DFT-PBE run on Mn3Rh2Al3 intermetallic [P-6m2, #187] finished: magnetization M = 1.33 Bohr magnetons per atom
PBE+U run on Fe2Ti2O7 [C2/m] finished: magnetization M = 0.00 Bohr magnetons per atom
PBE+U run on Li3Mn5Ag4O12 (lithium manganese silver oxide) [C2/m, #12] finished: magnetization M = 0.17 Bohr magnetons per atom
DFT-r2SCAN run on FeCoPdAu intermetallic [Pmmm, #47] finished: magnetization M = 1.39 Bohr magnetons per atom
DFT-r2SCAN run on SrCa3Mn2O8 (strontium calcium manganese oxide) [P4mm, #99] finished: magnetization M = 0.00 Bohr magnetons per atom
RPBE run on La2ScTiO6 [P4/mmm] (remark: doubtful) finished: magnetization M = 0.06 Bohr magnetons per atom
DFT-PBE run on CoAgCu2 intermetallic [P6/mmm, #191] finished: magnetization M = 0.43 Bohr magnetons per atom
DFT-r2SCAN run on Fe3CoB4 (iron cobalt boride) [Pm, #6], under uniaxial strain of +2% in the [001] direction, other dimensions fixed finished: magnetization M = 0.70 Bohr magnetons per atom